Computed values

* cubic Ti3AlN4 (space group Pm-3m, cubic), Be at infinite dilution: r²SCAN heat of solution of Be on N's site 2.14 eV, heat of solution of Be on N's site at saturation 2.28 eV, change of volume by one atom of Be on N's site 5.0 Å³